Calculated properties

Crystal, Case, Functional, Remark, Result
clean (110) face of TiO2 in the rutile structure, "surface Ti atom (bonded to H and 5 O; 1.0 Å below the adsorbate-free surface's top heavy atom) beside the adsorbed product of the step H2 → H* + H* (H2 dissociates at a bond to H), coverage 0.87 per nm²", r2SCAN ΔSCF on r2SCAN+rVV10 geometries, the product may have lower forms; less sure for a transition metal in a compound, ΔBE_initial(Ti 2p3/2) vs. substrate peak -0.42 eV
"OH/H-terminated Si(100)-(2×1) (one of each per dimer, all OH on the same side of the dimer row)", "Ti atom (in C4H12O4Ti; bonded to 4 O, and to O of the surface) of reacted Ti(OMe)4 (turned into C4H13O5Ti (with OH from the slab, on Si)), coverage 0.85 per nm²", r2SCAN ΔSCF on r2SCAN+rVV10 geometries, "not checked against measurements; the surface is metastable, as it has a lower form; other products may be lower; less sure for a transition metal in a compound", initial-state part of the Ti 2p3/2 shift (relative to Ti bonded to 4 O in gaseous Ti(OMe)4) 0.88 eV